Simulation summary

## MnFe5Ni6 (No. 12), (100) slab, 18.2 Å thick
GAM results
DOS within ~0.2 eV of EF: 0.789 states/eV per atom
DOS spin polarization near EF: -61.49 %
maximum spin magnetic moment on a single atom: 3.378 μ_B

## Ti3VC2N2 (No. 8)
GGA-PBEsol results
DOS within ~0.2 eV of EF: 0.411 states/eV per atom
shear modulus (VRH average): 206.1 GPa
Young's modulus E in the Hill approximation: 501.0 GPa
ν_VRH: 0.216
longitudinal wave velocity of the polycrystalline aggregate: 10.18 km s⁻¹
aggregate shear-wave velocity VS: 6.127 km s⁻¹

## WCr (No. 74), (001) slab, 17.0 Å thick
GGA-PBEsol results
DOS within ~0.2 eV of EF: 0.735 states/eV per atom

## Zr2IrP (No. 11), (010) slab, 5.7 Å thick
SG4 results
DOS within ~0.2 eV of EF: 0.899 states/eV per atom

## Hf2PdSi2 (Immm), (100) surface, 7.6 Å film
HSE06 results
DOS within ~0.2 eV of EF: 0.606 states/eV per atom

## InAl8 (I4/mmm)
LDA results
DOS within ~0.2 eV of EF: 0.428 states/eV per atom

## TiNiAg (I4mm), (110) surface, 8.9 Å film
r²SCAN results
DOS within ~0.2 eV of EF: 0.521 states/eV per atom

## PtTe2 (No. 186), isolated sheet, 3L
rVV10 results
DOS within ~0.2 eV of EF: 0.313 states/eV per atom